Calculated properties

Task: estimate the PBEsol result for V3CP (Cmcm).
Answer: modulus of rigidity (G) 127 GPa and E 325 GPa

Task: estimate the r²SCAN result for ordered Mg0.8Hg0.2S (R3m).
Answer: modulus of rigidity (G) 19 GPa and E 52 GPa

Task: estimate the r²SCAN result for the magnesium zirconium nitride MgZr4N5 (I4/m).
Answer: modulus of rigidity (G) 168 GPa and E 409 GPa

Task: estimate the r²SCAN+U result for 3R-cuprous ferrite.
Answer: modulus of rigidity (G) 53 GPa and E 142 GPa

Q: What does r²SCAN give for YCdTl intermetallic (P-62m) (spin-restricted)?
A: The modulus of rigidity (G) is 40.8 GPa and the E is 102 GPa.

Q: What does r²SCAN give for Gd4O4Se3 (Amm2)?
A: The modulus of rigidity (G) is 35 GPa and the E is 94 GPa.

Q: What does r²SCAN+U give for VSiO3 (R-3)?
A: The modulus of rigidity (G) is 141 GPa and the E is 351 GPa.

Q: What does r²SCAN+U give for the europium copper oxide EuCu3O4 (Pm-3n)?
A: The modulus of rigidity (G) is 60 GPa and the E is 160 GPa.

Task: estimate the r²SCAN result for BaHg2O3 (Immm).
Answer: modulus of rigidity (G) 27 GPa and E 73 GPa

Task: estimate the r²SCAN result for B8 barium oxide.
Answer: modulus of rigidity (G) 30 GPa and E 79 GPa
Experimentally, BaO (rock salt, Fm-3m) has a shear modulus of 36.7 GPa (280 K, adiabatic, Hill average of single-crystal constants, ultrasonic pulse).

Q: What does r²SCAN+rVV10 give for CdZn2Se3 (Imm2)?
A: The modulus of rigidity (G) is 23 GPa and the E is 62 GPa.

Q: What does r²SCAN give for OsSb4 (C2/m)?
A: The modulus of rigidity (G) is 55 GPa and the E is 136 GPa.

Q: What does r²SCAN give for emplectite (BiCuS2)?
A: The modulus of rigidity (G) is 26 GPa and the E is 67 GPa.

Q: What does r²SCAN give for Lu2SiI2 (R-3m)?
A: The modulus of rigidity (G) is 13 GPa and the E is 32 GPa.

Task: estimate the r²SCAN+rVV10 result for MgSc2O4 (Imma).
Answer: modulus of rigidity (G) 66 GPa and E 174 GPa

Q: What does r²SCAN+U give for Ni2Ge3O8 (C2/m)?
A: The modulus of rigidity (G) is 80 GPa and the E is 207 GPa.

Q: What does r²SCAN give for the cesium zinc gold selenide CsZnAuSe2 (Cmme)?
A: The modulus of rigidity (G) is 10 GPa and the E is 27 GPa.

Task: estimate the r²SCAN+U+rVV10 result for Li3As (P63/mmc).
Answer: modulus of rigidity (G) 33 GPa and E 77 GPa

Task: estimate the r²SCAN result for LiGd2RuO6 (P21/c).
Answer: modulus of rigidity (G) 67 GPa and E 173 GPa

Task: estimate the r²SCAN+rVV10 result for antiperovskite La3AlN (Pm-3m).
Answer: modulus of rigidity (G) 46 GPa and E 114 GPa

Task: estimate the r²SCAN result for TiVGeC (P-3m1).
Answer: modulus of rigidity (G) 121 GPa and E 297 GPa

Q: What does r²SCAN give for the lithium nickel silicide LiNi6Si4 (P-6m2)?
A: The modulus of rigidity (G) is 59 GPa and the E is 159 GPa.

Task: estimate the r²SCAN result for AgIn2AsTe2 (I-4m2).
Answer: modulus of rigidity (G) 17 GPa and E 46 GPa

Task: estimate the r²SCAN+rVV10 result for MoTe4Br (P-1).
Answer: modulus of rigidity (G) 11 GPa and E 29 GPa

Q: What does r²SCAN give for Mn4RuAl5 intermetallic (P4/m)?
A: The modulus of rigidity (G) is 67 GPa and the E is 167 GPa.

Task: estimate the r²SCAN result for Mn3Ga2Al intermetallic (Cmmm).
Answer: modulus of rigidity (G) 71 GPa and E 173 GPa

Q: What does r²SCAN+U give for strontium pyroantimonate (Sr2Sb2O7) (Imma)?
A: The modulus of rigidity (G) is 89 GPa and the E is 222 GPa.

Q: What does r²SCAN give for Cu2ZnSiSe2S2 (Pmn21)?
A: The modulus of rigidity (G) is 34 GPa and the E is 90 GPa.

Q: What does PBEsol give for ordered Zr0.75Ti0.25N (R-3m)?
A: The modulus of rigidity (G) is 167 GPa and the E is 415 GPa.

Task: estimate the r²SCAN result for the calcium gallium nitride CaGa2N2 (R-3m).
Answer: modulus of rigidity (G) 100 GPa and E 240 GPa

Task: estimate the r²SCAN result for Ti7Ni6 intermetallic (R-3m).
Answer: modulus of rigidity (G) 79 GPa and E 204 GPa

Q: What does r²SCAN+rVV10 give for Zn2Sn2SbP3 (C2)?
A: The modulus of rigidity (G) is 38 GPa and the E is 97 GPa.